DFT results

Task: estimate the r²SCAN result for In<sub>5</sub>As<sub>3</sub>Se<sub>3</sub> in P31m.
Answer: shear modulus 20 GPa and Young's modulus E 49 GPa